DFT results

## MoO2Br* on Mo(321)
rev-vdW-DF2 results
remark: this method missed its lab check; some starts fell apart, so it may be short-lived
energy of adsorption (negative = exothermic): -6.86 eV
formation energy ΔE_f with respect to solid molybdenum and gaseous HBr, H2O and H2: -5.14 eV

## Zr(NMe2)4 adsorbed on fluorinated monoclinic ZrO2(-111), with 18.0 F per nm², non-dissociative adsorption, θ = 0.75 nm⁻²
r2SCAN+rVV10 results
remark: not checked against measurements; the surface is metastable, as it has a lower form; a bond of the surface opens
adsorption energy, defined as E(adsorbate/surface) − E(surface) − E(free adsorbate): -2.75 eV

## RuO4* on Ru(10-15)
optB88-vdW//rev-vdW-DF2 results
remark: the same calculation in rev-vdW-DF2 missed its lab check
energy of adsorption (negative = exothermic): -6.55 eV
reaction energy of formation from solid ruthenium, gaseous H2O and gaseous H2: -0.46 eV

## HCOOH on amorphous Al2O3 (7.2 F per nm²), non-dissociative adsorption, θ = 0.90 nm⁻²
rev-vdW-DF2//r2SCAN+rVV10 results
remark: not checked against measurements; one small patch, and a learned potential made the glass; the surface is metastable, as it has a lower form
adsorption energy, defined as E(adsorbate/surface) − E(surface) − E(free adsorbate): -1.59 eV